HISS run on a C vacancy near the interface of SiO2 on 4H-SiC(1-100), 5.6 Å into the 4H-SiC from interface 1, at a site bonded to 4 Si (remark: one site in one model; a metastable level in HSE06; the same calculation in HSE06 missed its lab check) finished: ε(0/-1) − E_VBM, 4H-SiC = 3.04 eV